Simulation summary

With r2SCAN, we obtain for rhombohedral NiCuF6(11-20) surface (R-3) (9.7 Å slab) (remark: doubtful) an IP of 9.3 eV.